Simulation summary

compound & space group & case & functional & spin polarisation of the electronic states near the Fermi level [%] & largest local spin magnetic moment μ$_{spin}$ [Bohr magnetons] \\
\hline
GdCd$_{3}$ & P6$_{3}$/mmc & (0001) slab, 7.4 Å thick film & GGA-PBEsol & -58.31 & 7.027 \\